DFT results

calcite-type ZnCO₃, uniaxial strain ε = -3.6% along [0001] by HSE06@PBE => calculated minimum direct energy gap 6.942 eV
Pb₄SSe₂Te (C2/m), uniaxial strain ε = +1% along [010] by PET-MAD-S 1.6 (machine-learned potential) => volume per atom 30 Å³/atom